We ran r2SCAN on Hf3V2C2 (I4/mmm) and found that its magnetic moment is 0.00 μB per atom.
We ran r2SCAN on Tc4Os3Al (P-6m2) and found that its volume is 14.1 Å³ per atom.
We ran r²SCAN+rVV10 on CrMnAsF (Pmmn) and found that its largest atomic moment is 4.08 μB, its magnetisation is 0.00 T, its size of the spin polarisation at Fermi level is 0.00 % and its lead of parallel spins over the best other order is -104 meV per magnetic atom.
When LaTi4Pd2 (P-3m1) is calculated with r2SCAN, the volume is 19.7 Å³ per atom.
We ran r2SCAN on ZnFe2GeN4 (Pmn21) and found that its volume is 11.4 Å³ per atom.
When Al2SbAs (I-42d) is calculated with r2SCAN, the magnetic moment is 0.00 μB per atom.
When SmPd3Al9 (R32) is calculated with r2SCAN (remark: 4f moments left out), the magnetic moment is 0.00 μB per atom.
We ran r²SCAN+rVV10 on SnNbO3 (Fd-3m) and found that its largest atomic moment is 0.06 μB, its magnetisation is 0.02 T and its size of the spin polarisation at Fermi level is 54 %.
We ran the RPA on the volume (on r²SCAN's orbitals) on Mg2Ga2S5 (P-3m1) and found that its volume by the RPA is 19.93 Å³ per atom.
When KMn2Cu2AsSe2 (P4mm) is calculated with r2SCAN, the formation energy is -0.64 eV per atom.
We ran r2SCAN on AuGeN (R3m) and found that its magnetic moment is 0.00 μB per atom.
We ran r2SCAN on K2Nb3SbO11 (C2/c) and found that its shear modulus is 99 GPa and its Young's modulus is 250 GPa.